Calculated properties

With rVV10, we obtain for Hf₃S₄Te₂ (space group C2/m) (+1% (100) biaxial strain) a density of states N(E) averaged over approximately E_F ± 0.2 eV of 0.146 states/eV per atom, a strain energy of 0.763 meV/atom and an average in-plane stress (tensile positive) of 0.512 GPa. Calculations on CsCl-type CoSi (space group Pm-3m) (+0.5% uniaxial strain along [001]) with HSE06 yield a density of states N(E) averaged over approximately E_F ± 0.2 eV of 0.100 states/eV per atom, a spin polarisation of the electronic states near the Fermi level of 47.82 %, a maximum site-projected spin moment of 1.078 μB, a strain energy of 0.079 meV/atom and a uniaxial stress (+ tensile, − compressive) of 0.757 GPa. With r2SCAN, we obtain for Pt₂MgGa (space group P4/mmm) (in the unit cell of Pt₂AgGa) a density of states N(E) averaged over approximately E_F ± 0.2 eV of 0.233 states/eV per atom. Calculations on Cr₂Ta₂C₃ (space group C2/m) with PBEsol yield a density of states N(E) averaged over approximately E_F ± 0.2 eV of 0.476 states/eV per atom, a shear modulus (VRH average) of 172.9 GPa, a Hill Young's modulus E_H of 427.1 GPa, a ν_H of 0.235, an isotropic aggregate V_P of 6.683 km/s and a polycrystalline transverse sound velocity of 3.933 km/s. Calculations on Cu₃Ni₃Sn₂ (space group Fmmm) (+3% (100) biaxial strain) with PBEsol yield a density of states N(E) averaged over approximately E_F ± 0.2 eV of 0.572 states/eV per atom and an average in-plane stress (tensile positive) of 2.888 GPa. Calculations on CaCoCu₂O₄ (space group P4/mmm) with PBEsol+SOC yield a density of states N(E) averaged over approximately E_F ± 0.2 eV of 0.712 states/eV per atom, a maximum site-projected spin moment of 1.249 μB and a magnitude of the largest atomic orbital magnetic moment of 0.122 μB. With HSE06, we obtain for BSi2Bi (space group I-42d) a density of states N(E) averaged over approximately E_F ± 0.2 eV of 0.062 states/eV per atom. With PBEsol, we obtain for In₂Al₃As₃Bi₂ (space group R3m) a density of states N(E) averaged over approximately E_F ± 0.2 eV of 0.162 states/eV per atom.